Within rev-vdW-DF2, SiH2CH3 adsorbed on Ru/Si-terminated CsCl-type RuSi(110) precovered with 6.2 CO per nm² (simulation cell of 0.97 nm² in the surface plane) is found to have a minimum bond length from adsorbed-species silicon to surface ruthenium of 2.42 Å, a minimum Si-Si bond length between adsorbate and surface of 2.86 Å, a minimum bond length from adsorbed-species hydrogen to surface ruthenium of 1.78 Å, an internal C-H bond length of the adsorbate of 1.10 Å, an internal C-Si bond length of the adsorbate of 1.88 Å and a longest Si-H bond length in the adsorbate of 1.67 Å.